First-principles data

## hexagonal La₂O₃(0001) + 1.7 HCl/nm² (adsorbed on the bare surface), lateral cell area of 1.20 nm²
r2SCAN+rVV10 results
valence band maximum of the slab's upper half relative to vacuum: -5.98 eV
LUMO level of the upper half of the slab relative to vacuum: -1.82 eV

## Si(100) slab with HBr uptake of 5.1 molecules per square nanometre, built from the bare p(2×2) surface with buckled dimers, lateral cell area of 1.18 nm²
r2SCAN+rVV10 results
remark: a rebuilt layer, which a real surface needn't reach; this method missed its lab check on level shifts
valence band maximum of the slab's upper half relative to vacuum: -5.91 eV
LUMO level of the upper half of the slab relative to vacuum: -4.36 eV